Simulation summary

We ran r2SCAN+rVV10 on the reaction O-SiMe3* + AlMe3 → O-AlMe2* + SiMe4 (inhibitor's displacement; following O-H* + SiMe3(NMe2) → O-SiMe3* + HNMe2; the grafted Si is bonded to one O of the surface) on α-phase Al2O3(0001) surface after hydroxylation, with an areal density of bridging OH of 15.3 nm⁻² (1.37 nm² cell) and found that its ZPE contribution to the adsorption energy of the precursor state before reaction is 0.03 eV. We ran RPBE//rev-vdW-DF2 on Ru/Ru(10-11) (0.93 nm² cell) (remark: not checked against measurements) and found that its ΔE_f per adsorbate at 1.1 nm^-2 vs. Ru(s), mean is 0.70 eV and its ΔE_f per adsorbate at 15.1 nm^-2 vs. Ru(s), mean is -0.02 eV. We ran HSE06 on r2SCAN geometries on an H atom (of a hydroxyl; nearest O at 1.026 and 1.51 Å; its O has Zn at 2.00 Å (which has 4 O), In at 2.13 Å (6 O), In at 2.22 Å (6 O)) at interstitial H (charge +1; as a hydroxyl; nearest metals Zn at 2.2 Å, Zn at 2.6 Å, In at 2.6 Å, In at 2.7 Å and In at 2.8 Å) in In-Ga-Zn oxide (amorphous, 4:2:3 metal atomic ratio) (remark: such values missed their lab check, which had only other elements; a learned potential made the glass) and found that its ²H quadrupolar coupling constant (C_Q) is 0.135 MHz and its electric field gradient asymmetry parameter is 0.10. We ran ωB97M-V//ωB97X-D3(BJ) on the gas-phase dissociation GeCl(OEt)⁻ → Ge(OEt) + Cl⁻ (remark: not checked against measurements) and found that its energy change on dissociation at 0 K is 1.51 eV.